{"formula": "cubic diamond (C)", "case": "complex of the vacancy and a substitutional Al dopant (v_C–Al_C), charge -1, spin 1, about D3d symmetry, nucleus: C with 4 C at 1.54 to 1.55 Å, 2.46 Å from the atom with the most spin, mean of 6 alike", "xc": "PBEsol on HSE06 geometries", "carbon-13 contact hyperfine coupling [MHz]": 4.56, "axial component b of the carbon-13 hyperfine tensor (A∥ = a + 2b) [MHz]": 1.05, "net unpaired spin inside the atomic Voronoi polyhedron [electrons]": 0.014}
{"formula": "rhombohedral LaAlO₃", "case": "complex of a missing O atom and Si replacing Al (v_O–Si_Al), in its lowest form at each charge", "xc": "DD-r2SCAN", "remark": "rough, as the host's stress is far from linear; the pair may not be bound; not checked against measurements", "relaxation volume (charge state +2, electron reservoir at the VBM) [Å³]": -3.3, "relaxation volume ΔV_rel of the +2 charge state, Fermi energy at the conduction band edge [Å³]": -6.0}
{"formula": "monoclinic ZrO₂", "sg": "P2₁/c", "case": "complex of a missing O atom and Ga replacing Zr (v_O–Ga_Zr), in its lowest form at each charge", "xc": "DD-r2SCAN", "remark": "its two charges lie on unlike sites or axes; not checked against measurements", "(+/-) defect level above the top of the valence band [eV]": 4.20, "pressure coefficient of ε(+1/-1) − E_V [meV/GPa]": 12, "pressure coefficient of E_C − ε(+1/-1) [meV/GPa]": -10}
{"formula": "clean (010) face of orthorhombic NiSi (Pnma, shortest axis b)", "case": "Zn atom (bonded to 2 C, and to 2 Ni and Si of the surface) of intact adsorbed ZnEt2, coverage 0.44 per nm²", "xc": "PBEsol ΔSCF on r2SCAN+rVV10 geometries", "remark": "not checked against measurements; the thin slab distorts; the surface is metastable, as it has a lower form; at best metastable, as a reacted form is lower", "work-function-corrected Zn 2p3/2 core-level shift relative to Zn bonded to 2 C in gaseous ZnEt2 (adsorbate-free surface Φ added) [eV]": -2.23}
{"formula": "GaN", "case": "complex of Ca replacing Ga and Be replacing Ga (Ca_Ga–Be_Ga), net spin 1 μB at charge -1 and 0 μB at charge -2", "xc": "HISS", "remark": "the pair isn't bound at some charges; such values missed their lab check", "Franck–Condon relaxation energy in charge state -1 after a vertical transition from charge state -2 [eV]": 0.76, "dimensionless Huang–Rhys coupling constant S for the defect relaxing in charge state -1 from its charge -2 geometry": 17, "effective phonon energy at charge -1, -1/-2 configuration coordinate [meV]": 40, "Franck–Condon relaxation energy in charge state -2 after a vertical transition from charge state -1 [eV]": 0.78, "dimensionless Huang–Rhys coupling constant S for the defect relaxing in charge state -2 from its charge -1 geometry": 16, "effective phonon energy at charge -2, -1/-2 configuration coordinate [meV]": 43}
{"formula": "CoAl", "sg": "Pm-3m", "case": "in shear on (110) along [1-11], other stresses relaxed", "xc": "RPBE", "remark": "not checked against measurements", "engineering shear strain at peak shear stress [%]": 31.5}
{"formula": "the transition state of the gas-phase protolysis Ta(CH3O)4(NH2) + NH3 → Ta(CH3O)3(NH2)2 + CH3OH", "case": "singlet path", "xc": "ωB97X-D3(BJ)", "bond-breaking Ta···O distance [Å]": 2.24, "Mayer bond order of the breaking Ta–O bond": 0.46, "bond-breaking H···N distance [Å]": 1.36, "Mayer bond order of the breaking H–N bond": 0.41, "length of the forming Ta–N bond [Å]": 2.21, "Mayer bond order of the forming Ta-N bond": 0.70}
{"formula": "bare Mo(110)", "case": "W atom (bonded to 4 N, and to Mo of the surface) of intact adsorbed W(NtBu)2(NMe2)2, coverage 0.65 per nm²", "xc": "PBEsol ΔSCF on r2SCAN+rVV10 geometries", "remark": "its lab check passed, but had no case like this; partly dissociated, with a bond stretched by over 18%; its calibration, in a metal, may not carry over; at best metastable, as a reacted form is lower; less sure for a transition metal in a compound", "W 4f7/2 core-level binding energy relative to E_F (calibrated against one experimental peak) [eV]": 31.84}
{"formula": "5L MoSe₂ stack with AbA BcB CaC BcB AbA stacking", "case": "sites lettered from the bottom, anions in capitals", "xc": "optB86b-vdW", "remark": "not checked against measurements; sensitive to the choice of valence shells", "van der Waals gap between the facing atomic planes of layers 1 and 2 from the bottom [Å]": 3.167, "van der Waals gap between the facing atomic planes of layers 2 and 3 from the bottom [Å]": 3.167, "van der Waals gap between the facing atomic planes of layers 3 and 4 from the bottom [Å]": 3.167, "van der Waals gap between the facing atomic planes of layers 4 and 5 from the bottom [Å]": 3.167}
{"formula": "elementary step Ru(acac)3* → Ru(CH₃C(O)CHC(CH₂)O)(acac)2* + H* on Ru(0001) with 5.7 NH nm⁻² preadsorbed", "case": "1.59 nm² cell, acac: acetylacetonate", "xc": "rev-vdW-DF2", "ZPVE correction to the forward barrier height [eV]": -0.12}
{"formula": "HfO₂", "sg": "Pca2₁", "case": "complex of La replacing Hf and La replacing Hf (La_Hf–La_Hf), charge -1, spin 1/2, about C1 symmetry, nucleus: La with 8 O at 2.22 to 3.01 Å, part of the defect, 6.37 Å from the atom with the most spin", "xc": "HSE06 hybrid DFT", "remark": "this charge is never the stable one; the defect's images may have set the spin's place; the electron may be partly the host's own; the isotropic part lacks core polarization", "smallest-magnitude principal value of the ¹³⁹La hyperfine tensor [MHz]": -0.36, "intermediate-magnitude principal value of the ¹³⁹La hyperfine tensor [MHz]": -0.73, "largest-magnitude principal value of the HFC tensor A(¹³⁹La) [MHz]": -0.86}
{"formula": "[Co(C₂H₃O₂)(OH)(H₂O)₄]+ in water", "case": "octahedral, singlet, ligand bound by 1 carboxyl O; ligand, in any protonation state: acetate", "xc": "ωB97M-V/SMD//B3LYP-D4 with no outer waters", "Co–ligand Wiberg bond order (carboxyl O donor)": 0.42, "bond order between cobalt and coordinated OH⁻ from Wiberg analysis": 0.60, "smallest Co–O(water) Wiberg bond index (WBI)": 0.23, "highest Wiberg bond index (WBI) between Co and a coordinated water molecule": 0.38}